First-principles data

Crystal; Space group; Case; Theory; Remark; Result
AlV5; No. 65; -; WC; -; density of states within about 0.4 eV of the Fermi energy 1.111 states/eV per atom
Al2BaTe4; No. 125; (100) facet, 8.4 Å film; hybrid DFT (HSE06); -; "average nearest-neighbor distance 2.754 Å; distance between the top and bottom atomic planes of the slab 7.294 Å; minimum nearest-neighbour distance 2.613 Å"
AsClSr2; No. 166; As_Cl^×, 28-atom cell; DFT (r2SCAN); doubtful: the moment doesn't fit the electron count, so bands are partly filled on this k-mesh; "total spin moment per cell 1.857 Bohr magnetons; highest spin magnetic moment among all atomic sites 0.503 Bohr magnetons"
Mo3Nb4W2; No. 164; (11-20) facet, 4.5 Å film; MACE-MPA-0 (machine-learned potential); -; E_surf 2.48 J m⁻²
Mn2Ni3Si; P63/mmc; -; HSE03; -; "density of states within about 0.4 eV of the Fermi energy 0.349 states/eV per atom; DOS spin polarization near EF 0.32 %; highest spin magnetic moment among all atomic sites 4.230 Bohr magnetons"
CoNi3; No. 166; -; DFT-PBEsol; -; V/N 10.4 Å³ per atom
Br2Cd; -; Zn_Cd in a sheet, 1 in 12; HSE12s; -; "computed maximum bandgap in the neighbourhood of the Fermi energy 4.697 eV; computed energy of the lowest unoccupied state relative to the highest occupied state 4.697 eV"
BiMgPd5; No. 123; -; DFT (r2SCAN); -; density of states within about 0.4 eV of the Fermi energy 0.446 states/eV per atom